Calculated properties

| crystal | method | remark | result |
|---|---|---|---|
| hexagonal nickel antimonide (10-11) on cubic SiC2N4(110) | r2SCAN+rVV10 | this method failed a lab check: work of separation | work of separation 0.54 J m⁻² |
| Pm-3m NbIr3(110) on P-4m2 AlInP2(100) [zincblende (110)] | r2SCAN+rVV10 with HSE06 band edges | this method failed a lab check: a barrier's change between two metals on one substrate | Ec − EF at the interface 1.05 eV; EF − Ev at the interface 1.13 eV |